Calculated properties

Compound & Space group & Case & Functional & Result & measured \\
\hline
Al$_{3}$PAsSb & P3m1, no. 156 & - & PET-OMat-S (machine-learned potential) & lowest optical phonon frequency at Γ (imaginary shown as negative) 52.39 1/cm & - \\
Ag2PdAl & F-43m & - & PBEsol & lowest optical phonon frequency at Γ (imaginary shown as negative) 126.0 1/cm & - \\
orthorhombic perovskite sodium magnesium fluoride & - & biaxially strained by +1.5% in the (001) plane & r2SCAN & lowest optical phonon frequency at Γ (imaginary shown as negative) 98.44 1/cm; average high-frequency dielectric constant 1.898; n$_{avg}$ (long-wavelength limit, mean over directions) 1.377 & unstrained NaMgF3 (neighborite, Pnma): refractive index = 1.364 (at 589 nm, mean index) \\
MgAl2S4 & Fd-3m & - & PET-OMat-S (machine-learned potential) & lowest optical phonon frequency at Γ (imaginary shown as negative) 130.8 1/cm & - \\
SiGe$_{7}$ & Amm2, no. 38 & +2% strain applied along the [010] axis & PET-MAD-S 1.6 (machine-learned potential) & lowest optical phonon frequency at Γ (imaginary shown as negative) 61.54 1/cm & - \\
t-zirconia & - & - & CHGNet 0.3.0 (machine-learned potential) & lowest optical phonon frequency at Γ (imaginary shown as negative) -81.49 1/cm & - \\
InGa$_{2}$AlO$_{6}$ & R3, no. 146 & - & MACE-MPA-0 (machine-learned potential) & lowest optical phonon frequency at Γ (imaginary shown as negative) 140.4 1/cm & - \\
HfZr & P-6m2, no. 187 & - & PET-OMat-S (machine-learned potential) & lowest optical phonon frequency at Γ (imaginary shown as negative) 75.08 1/cm & - \\
BiRu$_{2}$AsO$_{6}$ & R3, no. 146 & - & PBEsol & lowest optical phonon frequency at Γ (imaginary shown as negative) 86.96 1/cm & - \\
CdZnS$_{2}$ & R3m, no. 160 & - & PET-OMAD-S (machine-learned potential) & lowest optical phonon frequency at Γ (imaginary shown as negative) 53.66 1/cm & - \\
Hf3ZrN4 & C2/m & - & PET-OMat-S (machine-learned potential) & lowest optical phonon frequency at Γ (imaginary shown as negative) 113.8 1/cm & - \\
wurtzite indium arsenide & - & - & LDA & lowest optical phonon frequency at Γ (imaginary shown as negative) 39.96 1/cm & - \\
PtSn2 & Fm-3m & on the lattice of PtAl2 & PBE & lowest optical phonon frequency at Γ (imaginary shown as negative) 225.3 1/cm & - \\
Pb$_{4}$SSe$_{3}$ & P4/mmm, no. 123 & -3% strain applied along the [001] axis & PET-OMat-S (machine-learned potential) & lowest optical phonon frequency at Γ (imaginary shown as negative) -40.55 1/cm & - \\
SnSiGe & Cm, no. 8 & ε$_{biax}$ = +1.6% in the (100) plane, all other strains zero & SevenNet-l3i5 (machine-learned potential) & lowest optical phonon frequency at Γ (imaginary shown as negative) 64.95 1/cm & - \\
Ge3Si & P-6m2 & +3% uniaxial strain along [0001], other dimensions held & PBEsol & lowest optical phonon frequency at Γ (imaginary shown as negative) 52.68 1/cm & - \\